First-principles data

an As dangling bond (backed by two Ga and one In) with O in place of the As near the interface of Al2O3 on In0.5Ga0.5As(110) (1.0 Å into In₀.₅Ga₀.₅As from interface 2, the lower-side (110) In₀.₅Ga₀.₅As–Al₂O₃ interface) was studied in HISS (remark: one site in one model; shallow levels aren't counted; the defect moves or rebonds away from this site; a nearby site is lower; a lower state of another sort isn't counted; includes a wider rearrangement of the stack), where its stable defect charge at EF − EV = 0, with EV that of In₀.₅Ga₀.₅As equals 0.00 e and its stable charge q at the In₀.₅Ga₀.₅As conduction-band edge Fermi level position equals -2 e.